r2SCAN run on (130) Nb3GaC surface [Cmcm, no. 63] finished: surface formation energy = 2.18 J/m^2
r2SCAN run on (011) TiV2Mo surface [Immm, no. 71] finished: surface formation energy = 2.47 J/m^2
r2SCAN run on (100) Ba3Hf2Se7 surface [I4/mmm, no. 139] finished: surface formation energy = 0.47 J/m^2
r2SCAN run on (201) BaTe3 surface [P-42_1m, no. 113] (remark: perhaps lowered by a distortion) finished: surface formation energy = 0.33 J/m^2
r2SCAN run on zinc-blende CoO [F-43m], (331) surface (remark: may be polar) finished: surface formation energy = 1.25 J/m^2
LDA run on Nb5Ga4 [P63/mcm], (11-20) surface finished: surface formation energy = 2.50 J/m^2
r2SCAN run on (102) In2GeS surface [I-42d, no. 122] finished: surface formation energy = 0.56 J/m^2
r2SCAN+rVV10 run on (10-13) Bi4CdTe7 surface [P-3m1, no. 164] (remark: may be polar) finished: surface formation energy = 0.46 J/m^2
r2SCAN+U+rVV10 run on Ti4TaO8 [C2/m], (20-1) surface (remark: may be polar) finished: surface formation energy = 0.93 J/m^2
r2SCAN+U run on (010) Y15ScMo16O48 surface [Cm, no. 8] finished: surface formation energy = 1.62 J/m^2
r2SCAN run on (210) ScPtP surface [Pnma, no. 62] finished: surface formation energy = 0.98 J/m^2
r2SCAN+rVV10 run on (111) TiRhCu2 surface [I4/mmm, no. 139] finished: surface formation energy = 2.43 J/m^2